Simulation summary

BaIn₂Te₄ in P4/nbm | HSE06 | formation energy per atom -1.0 eV atom⁻¹
AcZnPO in P4/nmm, (100) slab, 10.2 Å film | r²SCAN+D3(BJ) | valence band maximum below the vacuum level 3.9 eV